Q: What does r²SCAN on r²SCAN+rVV10 geometries give for a surface Cu atom (bonded to 9 Cu, and to N of the adsorbate; 0.3 Å above the adsorbate-free surface's top heavy atom; one of 2 alike) beside intact adsorbed Ti(NMe2)4 on bare Cu(111) (coverage 0.67 per nm²)?
A: The net Bader charge of the copper atom in the ground state is 0.11 e and the QTAIM charge of Cu in the presence of the core hole, including the hole's charge is 0.61 e.

Q: What does r²SCAN on r²SCAN+rVV10 geometries give for a surface Cu atom (bonded to O, and to C of the adsorbate; 0.5 Å below the adsorbate-free surface's top heavy atom) beside intact adsorbed Mo(CO)6 on clean (111)-oriented Cu₂O surface (coverage 0.81 per nm²) (remark: another termination may be more stable; the surface is metastable, as it has a lower form; partly dissociated, with a bond stretched by over 18%; includes a rearrangement of the slab; a bond of the surface opens; less sure, as electrons probably drifted into a level that the hole pulls down)?
A: The QTAIM charge of Cu in the presence of the core hole, including the hole's charge is 0.93 e.

Task: estimate the r2SCAN result for Cu migration by the vacancy mechanism in ScAl [Pm-3m] (on Al's site, paired with a vacancy of Al).
Answer: Bader charge of Cu in the lowest-energy configuration -1.57 e, magnetic moment of the copper atom in the minimum-energy configuration 0 Bohr magnetons, relaxation volume in the lowest-energy state -7.2 Å^3, nearest copper-scandium separation in the lowest-energy state 2.79 Å and nearest copper-aluminum separation in the lowest-energy state 3.20 Å

Q: What does r2SCAN give for Cu on Ni's site in NiSi2 [Fm-3m]?
A: The Cu Bader charge is -0.65 e, the Cu site moment, m(Cu) is 0 Bohr magnetons, the Ω_rel is 5.3 Å^3 and the minimum Cu-Si distance is 2.38 Å.